Calculated properties

| formula | space group | system | theory | remark | result |
|---|---|---|---|---|---|
| adsorbate-free Rh(111) | - | C atom (bonded to O and 2 C, and to Rh of the surface; C-O 1.37 Å, C-C 1.47 to 1.52 Å, C-surface Rh 2.12 Å) of intact adsorbed hexafluoroacetylacetone (enol), coverage 1.01 per nm² | r²SCAN ΔSCF on r²SCAN+rVV10 geometries | not checked against measurements | core-level C 1s binding-energy shift (relative to C bonded to O and 2 C in gaseous Hhfac, 1.23, 1.43 and 1.54 Å from its heavy neighbours, after adding the adsorbate-free surface's work function) -3.99 eV; initial-state part of the C 1s shift (relative to C bonded to O and 2 C in gaseous Hhfac, 1.23, 1.43 and 1.54 Å from its heavy neighbours, after adding the adsorbate-free surface's work function) -0.78 eV; final-state (screening) part of the C 1s shift (relative to C bonded to O and 2 C in gaseous Hhfac, 1.23, 1.43 and 1.54 Å from its heavy neighbours, after adding the adsorbate-free surface's work function) -3.21 eV |
| benzaldehyde adsorbed on β-Si3N4(0001) with 6.0 F and 6.0 NH per nm² | - | coverage 0.67 per nm², intact | RPBE-D3//r²SCAN+rVV10 | not checked against measurements | ΔE_ads (negative means binding) -0.55 eV |
| the reaction TiBr* + H* → Ti* + HBr* on Si-terminated C54-TiSi2(111) | - | - | optB88-vdW//rev-vdW-DF2 | this method puts whole depositions too far uphill | ΔE of reaction with adsorbates at infinite separation 2.26 eV |
| aqueous cleavage of the Si-O bond of Si-OH at a corner of the cube Si8O12, whose other corners bear H (a cluster model of SiO2) by HF | - | 3 further explicit waters, etchant at 1 mol/L, associative path | r²SCAN-D4/SMD//B3LYP-D4 | this method missed its lab check; in ωB97M-V/SMD it lies below a neighboring minimum, so is no barrier from that side | ΔG_TS1 referenced to the separate reactants (Si–F bond making and H transfer, T = 25 °C) 25.1 kJ/mol |
| beta-Ga2O3 | - | interstitial Ga, charge +3, on the Ga site with 6 O at 1.94 to 2.08 Å, atom: O with 4 Ga at 1.87 to 2.18 Å, 1.9 Å from the defect | PBEsol ΔSCF on r²SCAN geometries | such values missed their lab check | O 1s binding energy shift with respect to the corresponding site in the pristine bulk 1.28 eV; O 1s XPS chemical shift vs. the mean of all oxygen sites in the defect-free crystal 1.39 eV |
| monoclinic HfO2 | P21/c | Sr-on-Hf substitution, net spin 1 μB at charge +1 and 0 μB at charge 0, in a metastable form at charge 0 | DD-r²SCAN | the host also self-traps holes; such values missed their lab check | vertical photoionization energy for hole emission from charge state +1 2.62 eV |
| α-quartz SiO2 | P3221 | F-on-O substitution, net spin 0 μB at charge +1 and 1 μB at charge 0 | HSE06 + one-dimensional multiphonon theory | one charge is never the lowest (negative U); one vibration describes it poorly; from an extrapolated curve; other routes probably dominate; near or past the s-wave limit, so it only shows fast capture; such values missed their lab check badly, and real capture can be far faster | electron capture cross section by direct multiphonon emission at 300 K for the defect in charge state +1 5.3e-17 cm²; electron capture cross section by direct multiphonon emission at 150 K for the defect in charge state +1 1.5e-19 cm²; electron capture cross section by direct multiphonon emission at 450 K for the defect in charge state +1 8.8e-16 cm²; C_n (300 K, direct multiphonon capture, defect charge q = +1 before capture) 8.9e-10 cm³/s; E_a of the electron capture cross section around 300 K, defect initially in charge state +1 0.20 eV |
| first intermediate in the aqueous cleavage of the Si-H bond of Si(SiH3)3-H (a cluster model of silicon) by OH⁻ with N(CH3)4⁺ | - | 3 further explicit waters, etchant at 1 mol/L, its parts already together, associative path; at this point: adduct | ωB97M-V/SMD//B3LYP-D4 | - | Wiberg bond index (WBI) for the Si-H bond to the departing group 0.87; central Si atomic charge (IAO) 0.40 e; intrinsic atomic orbital (IAO) charge of the departing hydrogen -0.17 e; Si-O Wiberg bond order (new bond) 0.41 |
| gas-phase reaction Ru(MeCp)(dmpd) + H2 → Ru(MeCp)H + Hdmpd | - | dmpd: 2,4-dimethylpentadienyl | transition-state theory on PBE0-D3(BJ) | not checked against measurements; the saddle lies below the separated products; oxidative addition wasn't searched | base-10 logarithm of the per-molecule reaction rate in s⁻¹ at 200 °C and p(co-reactant) = 100 Pa -17.6; base-10 logarithm of the per-molecule reaction rate in s⁻¹ at 300 °C and p(co-reactant) = 100 Pa -12.5; base-10 logarithm of the per-molecule reaction rate in s⁻¹ at 400 °C and p(co-reactant) = 100 Pa -9.3 |
| the reaction C2H6* → C2H5* + H* on Ru/Si-terminated CsCl-type RuSi(110) | - | - | r²SCAN+rVV10//rev-vdW-DF2 | the same calculation in rev-vdW-DF2 missed its lab check | activation energy (E_a) relative to the adsorbed reactant state 1.01 eV; transition-state energy referenced to the vapour-phase reactant 0.71 eV |
| Lu-doped wurtzite AlN with Lu on 8.33% of cation sites | - | (0001) film at -1% biaxial strain, one quasi-random Al44Lu4N48 cell, uniform polarization reversal through the layered hexagonal structure | r²SCAN+rVV10 | this method missed its lab check; real films switch at far lower fields | ideal coercive field from the steepest point of the switching energy profile, forward 39.4 MV/cm; E_c (intrinsic, max. path slope, backward) 39.4 MV/cm |
| hydrogen-covered (000-1) surface of 4H-SiC | - | reaction SiH4(g) + H* → SiH3* + H2(g) (exchange with a surface group; the molecule's Si atom gives one of its own H atoms to the leaving group, and takes the surface's) at a surface C atom, 0.98 nm² cell | r²SCAN+rVV10 | not checked against measurements; a higher saddle may lie on the way; an unconfirmed saddle | ΔE‡ relative to the adsorbed reactants 2.88 eV; E(TS) − E(separated reactants) 2.71 eV; reverse barrier from the adsorbed products 2.95 eV; overall energy barrier including desorption (largest rise from any state to a subsequent one) 2.88 eV |
| gas-phase reaction [Li(OiPr)]2 → 2 Li(OiPr) | - | - | a collision-limit estimate on PBE0-D3(BJ) | not checked against measurements | log10 of an upper bound on the high-pressure rate constant in s⁻¹ at 200 °C -7.9; log10 of an upper bound on the high-pressure rate constant in s⁻¹ at 300 °C -3.1; log10 of an upper bound on the high-pressure rate constant in s⁻¹ at 400 °C 0.2 |
| AlMe3 adsorbed on bare rutile SnO2(110) | - | coverage 0.78 per nm², intact | rev-vdW-DF2//r²SCAN+rVV10 | not checked against measurements; the gap nearly closes, so it's sensitive to the cell and method; depends on the slab's thickness; counts from the monomer, though the vapour can be largely dimers; at best metastable, as a reacted form is lower in r2SCAN+rVV10 | ΔE_ads (negative means binding) -1.62 eV |
| surface reaction ScCp2Cl(ads) + AlI2(ads) → ScCp2(ads) + AlClI2(ads) on Al/Sc-terminated Al3Sc(111) | - | - | RPBE//rev-vdW-DF2 | - | transition-state energy relative to the separately adsorbed reactants 0.59 eV |
| glassy InGaZnO4 | - | O vacancy (charge +1; the missing O was bonded to 1 In, 1 Ga and 1 Zn; nearest metals In at 1.9 Å, Zn at 2.1 Å, Ga at 2.3 Å, In at 3.0 Å and In at 3.4 Å) | LAK on r²SCAN geometries | not checked against measurements; a learned potential made the glass; it may ionize in a larger cell; this form is never the stable one in HSE06 | standard deviation σ of the entire In, Ga and H hyperfine pattern in ESR 351.1 mT; square root of the second central moment of the full EPR spectrum due to In, Ga and H hyperfine interactions without the nucleus contributing most 19.5 mT; spin participation ratio (as a fraction of a cell of about 170 atoms) 0.055 |
| initially bare Si(100), with buckled dimers (p(2×2)), after adsorbing 1.7 F per nm² | - | 1.18 nm² cell | r²SCAN+rVV10 | - | mean Bader charge of added F bonded to 1 Si -0.88 e; d(F-Si), mean for added F bonded to 1 Si 1.609 Å |
| MgCl2(10-14) | - | reaction Mg* + Cl* + NH3(g) → Mg(NH2)* + HCl(g) at a top Mg atom (originally bonded to 5 Cl), 1.56 nm² cell | HSE06-D3(BJ)//r²SCAN+rVV10 | not checked against measurements | ΔE_uptake of the ligand 1.01 eV |
| HfNi3 | R-3m | r2SCAN structure | r²SCAN + Boltzmann transport with a constant mean free path | this method missed its lab check; the mean Hall coefficient's sign depends on the scattering that is assumed; the bands' parts of the mean Hall coefficient nearly cancel, so unequal scattering could change even its sign; so anisotropic that a polycrystal's value can lie far from the mean | ordinary low-field Hall coefficient R_H for B ∥ a at 295 K (negative for electrons) -9.32 ×10⁻¹⁰ m³/C; low-field ordinary R_H (295 K, H ∥ c) 15.2 ×10⁻¹⁰ m³/C; ordinary ⟨R_H⟩ (295 K, B → 0, orientation average) -1.16 ×10⁻¹⁰ m³/C |
| Ru | P63/mmc | cleavage along the (10-10) plane, cut between atomic planes 1.56 Å apart | r²SCAN | r2SCAN probably overstates the clean faces' magnetism | decohesion energy without relaxation at a separation of 1.05 Å beyond the equilibrium interplanar spacing 3.727 J/m²; decohesion energy without relaxation at a separation of 1.4 Å beyond the equilibrium interplanar spacing 4.738 J/m²; decohesion energy without relaxation at a separation of 1.9 Å beyond the equilibrium interplanar spacing 5.622 J/m²; decohesion energy without relaxation at a separation of 2.6 Å beyond the equilibrium interplanar spacing 6.171 J/m²; decohesion energy without relaxation at a separation of 3.6 Å beyond the equilibrium interplanar spacing 6.433 J/m²; unrelaxed cleavage energy at full separation 6.508 J/m² |
| amorphous indium gallium oxide (1:5 In:Ga) with one O replaced by N | - | at an O site originally bonded to Ga at 1.84 Å, Ga at 1.90 Å, Ga at 1.98 Å | HSE06 (relaxed in HSE06) | a learned potential made the glass; not checked against measurements, and a related check on crystals missed; one site in one model; includes a lasting rearrangement of the glass | effective Hubbard correlation energy U of the defect -0.33 eV |
| gas-phase reaction e + TaF2(NH2) → TaF(NH2) + F⁺ + 2e | - | - | CCSD(T)//ωB97X-D3(BJ) | not checked against measurements; a ground state's spin is unsure | 0 K thermochemical threshold energy 23.88 eV |
| α-Ti | - | N diffusing interstitially, path: the lowest for long-range travel | RPBE | - | migration barrier E_m 2.29 eV |
| amorphous In-Ga-Zn oxide (In:Ga:Zn = 3:1:1) | - | O atom (bonded to 2 In and 1 Zn; 3.22 Å from the defect) at an O vacancy holding two H (charge 0; as two H on metals; the missing O was bonded to 3 In; nearest metals In at 2.0 Å, In at 2.2 Å, In at 2.5 Å, Zn at 2.6 Å and In at 3.6 Å) | r²SCAN | such values missed their lab check; a learned potential made the glass | nuclear quadrupole coupling constant C_Q of ¹⁷O -4.71 MHz; η (EFG) 0.75 |
| In-Zn-O in the amorphous phase (In:Zn at. ratio 1:2) | - | O atom (bonded to 1 In and 3 Zn; 2.75 Å from the defect) at an O vacancy holding two H (charge 0; as two H on metals; the missing O was bonded to 2 In and 2 Zn; nearest metals Zn at 1.9 Å, In at 2.1 Å, In at 2.2 Å, Zn at 3.0 Å and Zn at 3.3 Å) | LAK on r²SCAN geometries | such values missed their lab check; a learned potential made the glass | nuclear quadrupole coupling constant C_Q of ¹⁷O -2.25 MHz |
| gas-phase reaction AsMe2(vinyl) → AsMe2 + vinyl | - | - | a collision-limit estimate on PBE0-D3(BJ) | not checked against measurements | log10 of an upper bound on the high-pressure rate constant in s⁻¹ at 200 °C -13.9; log10 of an upper bound on the high-pressure rate constant in s⁻¹ at 300 °C -8.1; log10 of an upper bound on the high-pressure rate constant in s⁻¹ at 400 °C -4.1 |
| clean molybdenum (110) surface | - | reaction MoCl5 → MoCl4* + Cl* at a full inhibitor layer of pyrrole (bound by pyrrole → C4H4N* + ½ H2; 4.6 per nm²), less one molecule per cell,, 1.54 nm² cell | rev-vdW-DF2//r²SCAN+rVV10 | not checked against measurements; other bonds change too; the inhibitors move aside, over an unknown barrier | energy of the adsorbed products relative to the separated reactants -2.88 eV |
| polar orthorhombic (Pca21) HfO2 with Ta on 3.12% of the cation sites and N on 1.56% of the anion sites | - | stress-free, one quasi-random Hf31TaO63N cell, single domain, axis 1 the long one and 3 along the polarization as counted from fluorite | HSE | not checked against measurements | elastic stiffness C11 379 GPa; elastic stiffness C22 425 GPa; elastic stiffness C33 420 GPa; elastic stiffness C23 135 GPa; elastic stiffness C13 107 GPa; elastic stiffness C12 142 GPa |
| interstitial H in amorphous In-Ga-Zn oxide (In:Ga:Zn = 1:1:4) | - | 156-atom sample no. 1 | HSE | a learned potential made the glass; not checked against measurements; the RPA puts such levels lower in energy | E_CBM − ε(+1/-1) for the lowest-energy site at each q (hydride only at q = -1) -0.85 eV; defect level +1/-1 below E_C (positive = below the CBM), with each charge state at its minimum-energy site -0.46 eV |
| gas-phase reaction Ag(dmae) → Ag + dmae | - | dmae: 2-dimethylaminoethoxo | a collision-limit estimate on ωB97M(2)//PBE0-D3(BJ) | not checked against measurements | log10 of an upper bound on the high-pressure rate constant in s⁻¹ at 200 °C -7.8; log10 of an upper bound on the high-pressure rate constant in s⁻¹ at 300 °C -3.5; log10 of an upper bound on the high-pressure rate constant in s⁻¹ at 400 °C -0.5 |
| amorphous Si4O5N2 | - | one triplet O2 molecule, at one cell's bottleneck, in a ring of 6 Si, 1 N and 5 O atoms, centred 2.01 Å from the nearest atom of the undisturbed glass, closest contact O to O 2.48 Å | r²SCAN+rVV10 | a learned potential made the glass; the search can miss sites where the gas takes an electron or reacts | hop distance over the barrier 7.1 Å; maximum net host-atom displacement Δr_max for the jump 0.1 Å; single-jump E_a from the less stable side (coarser settings) 1.32 eV; single-hop migration barrier from the deeper site (coarser settings) 1.50 eV |
| gaseous Ta(SH)2 | - | name: bis(sulfanyl)tantalum | binary-encounter-Bethe (BEB) theory on Hartree-Fock orbitals with an ωB97M-V threshold | not checked against measurements; Hartree-Fock's electronic state may differ from DFT's; a ground state's spin is unsure | total cross section for ionization by electron impact at 8 eV 0.0622 Å²; total cross section for ionization by electron impact at 10 eV 0.539 Å²; total cross section for ionization by electron impact at 12 eV 1.57 Å²; total cross section for ionization by electron impact at 15 eV 3.71 Å²; total cross section for ionization by electron impact at 20 eV 7.07 Å²; total cross section for ionization by electron impact at 30 eV 10.8 Å² |